Computed values

| crystal | symmetry | case | functional | remark | isotropic ¹⁷O hyperfine constant A_iso [MHz] | anisotropic part b of the ¹⁷O hyperfine interaction (A∥ = a_iso + 2b) [MHz] | ¹⁷O quadrupole coupling constant [MHz] | Voronoi atomic spin population ρ [electrons] |
|---|---|---|---|---|---|---|---|---|
| o-HfO₂ | Pca2₁ | F–Sc complex (F_O–Sc_Hf), charge +1, spin 1/2, on the O site with 3 Hf at a mean 2.10 Å, about C1 symmetry, nucleus: O with 3 Hf at 2.06 to 2.14 Å, 2.67 Å from the atom with the most spin | PBEsol on HSE06 geometries | a lower, rearranged state exists; the electron may be partly the host's own | -3.79 | -11.3 | 0.85 | 0.071 |